Formula & Symmetry & System & Theory & Remark & Result \\
\hline
ilmenite-type ZnSnO$_{3}$ & R-3 & +0.5% uniaxial strain along [0001] & rigid-ion Morse (force field) & - & energy relative to the unstrained cell 0.176 meV/atom; uniaxial stress, positive in tension 1.003 GPa \\
Ag2HgSnSe4 & Pmn21 & +3% uniaxial strain along [010], other dimensions held & DFT (PBEsol) & - & energy relative to the unstrained cell 5.004 meV/atom; uniaxial stress, positive in tension 1.975 GPa \\
Sc$_{3}$In$_{2}$N$_{5}$ & Immm & -1.5% biaxial strain in the (100) plane & DFT (r2SCAN) & - & energy relative to the unstrained cell 7.577 meV/atom; mean in-plane stress, positive in tension -6.952 GPa \\
Cs$_{2}$NaZnF$_{6}$ & Fm-3m & +1% biaxial strain in the (111) plane, other dimensions held & r2SCAN+SOC & - & energy relative to the unstrained cell 1.035 meV/atom; mean in-plane stress, positive in tension 0.951 GPa \\
pavonite (AgBi$_{3}$S$_{5}$) & - & +3% biaxial strain in the (100) plane & PET-MAD-S 1.6 (machine-learned potential) & - & energy relative to the unstrained cell 7.799 meV/atom; mean in-plane stress, positive in tension 1.600 GPa \\
GaAlS$_{3}$ & Cmc2$_{1}$ & -2.25% biaxial strain in the (010) plane & PET-OMAD-S+D3(BJ) (machine-learned potential) & - & energy relative to the unstrained cell 11.41 meV/atom; mean in-plane stress, positive in tension -4.526 GPa \\
UCo$_{4}$Sn & F-43m & +1.5% uniaxial strain along [111] & PET-OMat-S (machine-learned potential) & - & energy relative to the unstrained cell 1.493 meV/atom; uniaxial stress, positive in tension 2.291 GPa \\
In$_{3}$Sc$_{2}$N$_{5}$ & C2/m & +3% uniaxial strain along [001], other dimensions held & PET-OMAD-S (machine-learned potential) & - & energy relative to the unstrained cell 11.24 meV/atom; uniaxial stress, positive in tension 9.845 GPa \\
YOI & R-3m & +2.4% biaxial strain in the (0001) plane, other dimensions held & SevenNet-l3i5+D3(BJ) (machine-learned potential) & - & energy relative to the unstrained cell 10.22 meV/atom; mean in-plane stress, positive in tension 2.756 GPa \\
Hf$_{2}$FePtSb$_{2}$ & I-42d & +2.4% biaxial strain in the (001) plane, other dimensions held & MACE-MPA-0 (machine-learned potential) & - & energy relative to the unstrained cell 20.14 meV/atom; mean in-plane stress, positive in tension 6.200 GPa \\
MnN & I4/mmm & +2% biaxial strain in the (100) plane, other dimensions held & PET-OMat-S (machine-learned potential) & - & energy relative to the unstrained cell 5.308 meV/atom; mean in-plane stress, positive in tension 4.017 GPa \\
CuAl8 & I4/mmm & +1% biaxial strain in the (001) plane & MACE-MPA-0 (machine-learned potential) & - & energy relative to the unstrained cell 1.061 meV/atom; mean in-plane stress, positive in tension 1.062 GPa \\
BeHg$_{4}$Se$_{5}$ & I-4 & +1.6% biaxial strain in the (100) plane & DFT (PBEsol) & - & energy relative to the unstrained cell 2.345 meV/atom; mean in-plane stress, positive in tension 0.927 GPa \\
Ni$_{4}$SiGe$_{3}$ & Pm & +3% biaxial strain in the (010) plane & DFT (r2SCAN) & doubtful & energy relative to the unstrained cell 10.69 meV/atom \\
cubic pyrochlore Ca$_{2}$Ta$_{2}$O$_{7}$ & - & -0.5% uniaxial strain along [110] & PET-OMAD-S (machine-learned potential) & - & energy relative to the unstrained cell 0.255 meV/atom; uniaxial stress, positive in tension -1.262 GPa \\
Y$_{3}$GaO$_{6}$ & Cmc2$_{1}$ & +2.4% uniaxial strain along [100], other dimensions held & DFT (r2SCAN) & - & energy relative to the unstrained cell 5.778 meV/atom; uniaxial stress, positive in tension 6.103 GPa \\